PBEsol predicts that ZrTiSi(001) surface in I4/mmm (14.7 Å thick film) has a calculated bandgap of 0.00 eV.

PBEsol predicts that Hf₂Ga₂Al in P4/mbm has a DOS near EF (about ±0.4 eV) of 0.442 states/eV per atom.

PET-OMAD-S (machine-learned potential) gives Nb₂VAu₂ in I4/mmm a Hill shear modulus of 48.03 GPa, a VRH Young's modulus of 132.7 GPa, a single-crystal elastic constant C11 of 247.8 GPa, a single-crystal elastic constant C12 of 161.1 GPa, a single-crystal elastic constant C13 of 150.0 GPa and a single-crystal elastic constant C33 of 255.1 GPa.

HSE06 predicts that neutral antisite Ag on the Mg sublattice (AgMg) in MgAg₂Cu in I4̄m2 (36-atom supercell) has a DOS near EF (about ±0.4 eV) of 0.241 states/eV per atom.